[DFT-PBEsol] YSc2Hf3C6 (space group C2/m): formation energy = -0.59 eV per atom